Within r2SCAN, the (110) surface of chalcopyrite AlCuS2 (I-42d) is found to have an ionization potential (IP) of 5.65 eV. Within r2SCAN+rVV10, the (11-20) surface of Cd5SeS4 (R3m) is found to have an ionization potential (IP) of 6.15 eV. The (001) surface of layered perovskite ZnK2F4 was studied in r2SCAN+rVV10, where its ionization potential (IP) equals 5.52 eV. Within r2SCAN+rVV10, the (0001) surface of NdTlTe2 (R-3m) (remark: 4f levels left out) is found to have an ionization potential (IP) of 4.03 eV. The (100) surface of Sn2Ca5As6 (Pbam) was studied in r2SCAN+rVV10, where its ionization potential (IP) equals 3.37 eV. Within r2SCAN, the (102) surface of GaZn2AgS4 (I-42m) is found to have an ionization potential (IP) of 6.05 eV. The (111) surface of YbBr2 (Pbca) was studied in r2SCAN, where its ionization potential (IP) equals 3.11 eV. The (100) surface of rock-salt YN was studied in r2SCAN+rVV10, where its ionization potential (IP) equals 3.39 eV. The (410) surface of ramsdellite-type TiO2 was studied in r2SCAN+U, where its ionization potential (IP) equals 7.43 eV. Experimentally, TiO2 (phase not stated) has an ionisation energy of 7.3 eV. Within r2SCAN, the (0001) surface of Bi2Sr2S5 (P-3m1) is found to have an ionization potential (IP) of 6.90 eV. The (021) surface of HgRb2Se2 (Pbam) was studied in r2SCAN+rVV10, where its ionization potential (IP) equals 4.50 eV. Within r2SCAN, the (021) surface of Sr4GeN4 (C2/c) is found to have an ionization potential (IP) of 1.87 eV. Within r2SCAN, the (010) surface of SnZn2GeN4 (Pmn21) is found to have an ionization potential (IP) of 5.46 eV. The (01-12) surface of In2C3N6 (R-3c) was studied in r2SCAN+rVV10, where its ionization potential (IP) equals 6.64 eV. Within r2SCAN+rVV10, the (001) surface of AlCl3 (C2/m) is found to have an ionization potential (IP) of 8.14 eV. The (0001) surface of Pt2RbS3 (R-3m) was studied in r2SCAN, where its ionization potential (IP) equals 3.18 eV. The (100) surface of SrLi2GeSe4 (I-42m) was studied in r2SCAN+rVV10, where its ionization potential (IP) equals 6.30 eV. Within r2SCAN, the (110) surface of TiSi26C27 (F-43m) is found to have an ionization potential (IP) of 5.63 eV. Within r2SCAN+rVV10, the (0001) surface of Bi2SiS4 (R-3m) is found to have an ionization potential (IP) of 5.86 eV. Within r2SCAN, the (0001) surface of MgCa2BaSi2O8 (P-3) is found to have an ionization potential (IP) of 5.77 eV. The (10-10) surface of wurtzite BP (P63mc) was studied in r2SCAN, where its ionization potential (IP) equals 5.05 eV. Within r2SCAN+rVV10, the (110) surface of MgSb2O6 (P42/mnm) is found to have an ionization potential (IP) of 7.69 eV. Within r2SCAN, the (21-31) surface of GaIn3O6 (R-3) is found to have an ionization potential (IP) of 6.20 eV. Within r2SCAN, the (11-1) surface of Cs3BP2 (C2/c) is found to have an ionization potential (IP) of 2.71 eV.